DFT results

crystal & space group & case & functional & remark & ΔH$_f$ [eV per atom] & experiment \\
\hline
Pb$_4$S$_3$O & - & isolated sheet & GGA-PBE & - & -0.44 & - \\
Ta3NbGe2Se2 & C2 & - & PET-MAD-S 1.6 (machine-learned potential) & - & -0.44 & - \\
ordered K$_{0.5}$Na$_{0.5}$ZnF$_3$ & #225 & - & SevenNet-l3i5 (machine-learned potential) & - & -2.54 & - \\
TiW & #65 & - & GGA-PBE & - & -0.01 & - \\
Ge6SnSi & Pm & - & r²SCAN & - & 0.06 & - \\
TaV3Zr4C4N4 & P3m1 & - & GGA-PBEsol & - & -0.70 & - \\
L10 NiZn & P4/mmm & - & GGA-PBE & - & -0.24 & - \\
HfSiN$_2$O & #8 & - & GGA-PBE & - & -1.79 & - \\
Ag$_2$GeS$_3$ & #36 & - & PBEsol+D3(BJ) & doubtful: it includes the strain energy of another functional's geometry & -0.26 & formation enthalpy -198 kJ/mol (298 K, EMF) \\
ZnSc$_2$O$_4$ & #227 & - & GGA-PBEsol & doubtful: it includes the strain energy of another functional's geometry & -3.00 & - \\
CoPd$_3$Ni$_2$ & #12 & - & LDA & - & 0.10 & - \\
Cs$_2$SnI$_6$ double perovskite & - & - & PET-MAD-S 1.6 (machine-learned potential) & - & -1.24 & - \\
ordered In$_{0.5}$Ga$_{0.5}$Se$_{0.5}$Te$_{0.5}$ & #160 & - & PBE+D3 & doubtful: it includes the strain energy of another functional's geometry & -0.39 & - \\
GeSb$_2$S$_2$Te$_2$ & #160 & isolated sheet, 1-layer slab & PET-OMAD-S (machine-learned potential) & doubtful: it includes the strain energy of another functional's geometry & -0.12 & - \\
Nb2Te3S & - & sheet & r²SCAN & - & -0.69 & - \\
YAl$_5$N$_6$ & #12 & - & r²SCAN & - & -1.40 & - \\
ordered Mg$_{0.2}$Zn$_{0.8}$S$_{0.2}$Se$_{0.8}$ & #160 & - & GGA-PBEsol & - & -0.79 & - \\
PdTeSe & #156 & - & rev-vdW-DF2 & - & -0.27 & - \\
ordered Hf$_{0.5}$Zr$_{0.5}$N & #51 & - & MACE-MPA-0 (machine-learned potential) & - & -1.73 & - \\
CdCl$_2$ & #115 & isolated sheet, 1-layer slab & PET-MAD-S 1.6 (machine-learned potential) & doubtful: it includes the strain energy of another functional's geometry & -1.26 & - \\
Hf$_2$ZrSe$_4$Te$_2$ & #12 & - & rev-vdW-DF2 & - & -1.23 & - \\
ordered Mg$_{0.75}$Zn$_{0.25}$GeTe$_3$ & #6 & - & GGA-PBE & doubtful: it includes the strain energy of another functional's geometry & -0.22 & - \\
FeRu$_2$Co$_3$Ni$_6$ & #8 & - & MACE-MPA-0 (machine-learned potential) & - & 0.08 & - \\
ordered MgSi$_{0.25}$Ge$_{0.75}$N$_2$ & #1 & - & PBE+D3 & doubtful: it includes the strain energy of another functional's geometry & -0.79 & - \\
K$_2$NaAlP$_2$ & #72 & - & GGA-PBEsol & doubtful: it includes the strain energy of another functional's geometry & -0.55 & - \\
Co3Ni2Si10 & Immm & - & optB88-vdW & doubtful: it includes the strain energy of another functional's geometry & -0.35 & - \\
WHf$_3$Se$_8$ & #25 & - & MACE-MPA-0 (machine-learned potential) & doubtful: it includes the strain energy of another functional's geometry & -1.00 & - \\
Ta$_3$Br$_6$Cl$_2$ & - & isolated sheet & PET-OMAD-S (machine-learned potential) & - & -1.07 & - \\
ordered NiSe$_{0.5}$Te$_{0.5}$ & #160 & - & optB88-vdW & doubtful: it includes the strain energy of another functional's geometry & -0.06 & - \\
Al$_3$PAs$_2$ & #156 & - & PET-OMat-S (machine-learned potential) & - & -0.52 & - \\
KAlF$_4$ & #119 & - & SevenNet-l3i5+D3(BJ) (machine-learned potential) & - & -3.34 & - \\
Si$_2$CN$_4$ & #41 & - & PBE+D3 & doubtful: it includes the strain energy of another functional's geometry & -0.70 & - \\